DFT results

Calculations on ScAuZn<sub>11</sub> (C2/m) with r2SCAN yield a bulk modulus of 102 GPa. With r2SCAN, we obtain for La2Cu3Ge (Fmmm) a width of hyperbolic range of 0.00 eV and a mean interband ε2 from 800 to 2500 nm of 40.